Calculated properties

[rev-vdW-DF2] 3-layer stack of BN in Ab Bc Ca stacking, sites lettered from the bottom, anions in capitals (remark: not checked against measurements): lattice constant (fixed at the lone layer's) = 2.509 Å, interlayer binding energy (per interface) = 20.81 meV/Å², electrostatic potential step (vacuum above minus below) = 274.0 mV, out-of-plane 2D polarization (positive upward) = 2.426 pC/m
[LDA] parallel WS2 bilayer whose stacking order changes from AbA BcB to AbA CaC as one layer slides over the other, at +2% biaxial strain, sites lettered from the bottom, anions in capitals (remark: not checked against measurements): lattice constant (fixed at the lone layer's with this strain) = 3.193 Å, change in the electrostatic potential step (vacuum above minus below) = 179.5 mV, switchable 2D polarization (half the magnitude of the change in the vertical dipole per area) = 0.795 pC/m, sliding barrier = 19.05 meV per unit cell, sliding barrier per area = 2.157 meV/Å², peak interlayer shear stress = 601 MPa